Calculated properties

Task: estimate the HSE06 result for C at an interstitial site in ZnMgSe2 [P-4m2] (an ordered alloy) (remark: this charge state isn't settled).
Answer: distance from the C atom to its nearest neighbour, Se (charge +3) 1.90 Å, distance from the C atom to its nearest neighbour, Se (charge +2) 1.87 Å, distance from the C atom to its nearest neighbour, Zn (charge +1) 1.92 Å, distance from the C atom to its nearest neighbour, Se (charge 0) 1.84 Å and distance from the C atom to its nearest neighbour, Se (charge -1) 1.91 Å